At the PET-MAD-S 1.6 (machine-learned potential) level, Li3SiC2 (Imm2) (remark: without LO-TO splitting) shows a top zone-centre optical mode of 1882 1/cm.
At the PBE+U level, GdAl3B3 (P63/mmc) shows a maximum local spin moment of 6.900 Bohr magnetons.
According to PBE, Bi2ZrWO8 (C2) (+2.4% biaxial strain in the (010) plane, other dimensions held) (remark: doubtful) has an average electron effective mass of 0.86 m_0.
At the rev-vdW-DF2 level, SbGaSe2Te (Cm) shows a calculated band gap Eg of 0.00 eV.